Compound; Space group; Case; Functional; Remark; Magnetic moment per atom [μB per atom]
EuOBr; P4/nmm; -; PBEsol+SOC; -; 2.0
GdCrO4; I41/amd; (110) surface, 5.1 Å film; PBEsol+SOC; -; 1.3
CeCuAl; P-62m; -; rMS-RPBEl; -; 0.3
CuTaVO6; P1; -; r²SCAN; not the ground state; 0.1
V3Cr5C4O4; Cm; -; PBEsol; doubtful: the cells may be in different spin or electronic states, so their differences needn't come from the stated change; 0.0
(001)-oriented Co4InO8 surface; F-43m; thickness t = 8.1 Å; PBEsol; -; 0.1
(101)-oriented Mn2GeSe4 surface; I-42m; thickness t = 15.2 Å; HSE06; not the ground state; 1.4
(010)-oriented Fe5Ni6Cu surface; Cmmm; thickness t = 5.3 Å; PBEsol; -; 1.5